r2SCAN+rVV10 with HSE06 band edges run on PbO/In2Se3-down heterobilayer finished: conduction band offset (top layer relative to the bottom layer) = 2.07 eV
r2SCAN+rVV10 with HSE06 band edges run on PtTeS/HfSeS heterobilayer finished: conduction band offset (top layer relative to the bottom layer) = -0.509 eV
r2SCAN+rVV10 with HSE06 band edges run on Mg(OH)2/In2Se3-oct heterobilayer (remark: unreliable, as it has next to no gap) finished: conduction band offset (top layer relative to the bottom layer) = 3.32 eV
r2SCAN+rVV10 with HSE06 band edges run on MoS2/PtSe2 heterobilayer finished: conduction band offset (top layer relative to the bottom layer) = -0.0315 eV
r2SCAN+rVV10 with HSE06 band edges run on ZrS2/MoxW1−xSe2 (x = 0.5) heterobilayer finished: conduction band offset (top layer relative to the bottom layer) = -1.26 eV
r2SCAN+rVV10 with HSE06 band edges run on LaOI on BiITe finished: conduction band offset (top layer relative to the bottom layer) = 2.11 eV
r2SCAN+rVV10 with HSE06 band edges run on Bi2Te2S/GaSe heterobilayer finished: conduction band offset (top layer relative to the bottom layer) = -1.53 eV
r2SCAN+rVV10 with HSE06 band edges run on InSe/HfNI heterobilayer finished: conduction band offset (top layer relative to the bottom layer) = -0.180 eV